Calculated properties

bare Mo(110) surface, O atom (bonded to N, and to Mo of the surface) of intact adsorbed Co(CO)3(NO), coverage 0.89 × 10¹⁴ cm⁻² by r2SCAN+rVV10 → bond length O-N 1.36 Å, bond length O-Mo (to the surface) 2.06 Å, height above the adsorbate-free surface's top heavy atom 2.1 Å